DFT (r2SCAN) predicts that CeCo2Zn in P63/mmc has a ΔEf of -0.12 eV/atom. DFT (r2SCAN) predicts that calcium iron hydride (Ca2FeH6) in Fm-3m, #225 has a ΔEf of -0.61 eV/atom. DFT (r2SCAN) gives Ba3IrO6 in C2/m a ΔEf of -2.23 eV/atom. DFT (r2SCAN) gives La4O4Se3 in Amm2, #38 a ΔEf of -3.13 eV/atom. r²SCAN+U gives MgCd4S5 in I-4 a ΔEf of -0.97 eV/atom. DFT (r2SCAN) predicts that ordered Na0.5Li0.5BNH5 in P-1, #2 has a ΔEf of -0.43 eV/atom. DFT (r2SCAN) gives Li2HgSiO4 in I-42m, #121 a ΔEf of -2.13 eV/atom. DFT (r2SCAN) predicts that Fe3Ge in Pm-3m has a ΔEf of -0.08 eV/atom. r²SCAN+rVV10 predicts that Ag2HgGeSe4 in I-4, #82 has a ΔEf of -0.23 eV/atom. Measurements on Bi2O3 (P21/c) find a formation enthalpy of -138 kcal/mol (298 K). DFT (r2SCAN) predicts that α-bismuth oxide in P21/c, #14 has a ΔEf of -1.28 eV/atom. r²SCAN+rVV10 predicts that LiTlCl2 in Cmcm, #63 has a ΔEf of -1.65 eV/atom. DFT (r2SCAN) gives BiInSeS2 in P21/m a ΔEf of -0.56 eV/atom. In the lab, Fe2SiO4 (Fd-3m) shows a formation enthalpy of -1471.5 kJ/mol (γ, spinel, 298 K, evaluated from phase equilibrium and calorimetric data). hybrid DFT (HSE06) gives gamma-iron orthosilicate in Fd-3m, #227 a ΔEf of -2.15 eV/atom. DFT (r2SCAN) gives Y2Ir12Si7 in P-3, #147 a ΔEf of -0.91 eV/atom. DFT (r2SCAN) predicts that Mn5As4 in Cmc21, #36 has a ΔEf of -0.42 eV/atom. DFT (r2SCAN) predicts that Sr2YTaO6 in I4/m has a ΔEf of -3.45 eV/atom.